First-principles data

Ti4ZnInO2 (P-6m2), +2.4% biaxial strain in the (10-10) plane by HSE06 => lowest zone-center optical phonon frequency (negative if imaginary) 65.47 cm⁻¹